Simulation summary

Formula; System; Method; Force pulling the W back (at 14.88 fs) [eV/Å]; Force pulling the W back (at 28.01 fs) [eV/Å]; Force pulling the W back (at 45.08 fs) [eV/Å]; Force pulling the W back (at 63.06 fs) [eV/Å]; Force pulling the W back (at 81.06 fs) [eV/Å]; Force pulling the W back (at 105.05 fs) [eV/Å]
(110) surface of tungsten, initially bare, with 7.1 oxygen atoms added per square nanometer; recoil ejection of W from the surface, W kicked along the outward surface normal with 14.09 eV, bonded by 10 W-W and 2 W-O bonds, 1.15 Å beneath the topmost atom, 0.85 nm² supercell, T = 0 K, single trajectory; r2SCAN molecular dynamics; 5.34; 3.09; 2.85; 3.64; 4.00; 4.03